Calculated properties

| Compound | Symmetry | Theory | Net moment [μB/atom] |
|---|---|---|---|
| tetragonal Ba8AuBi5 intermetallic | I-4 | r2SCAN+rVV10 | 0.00 |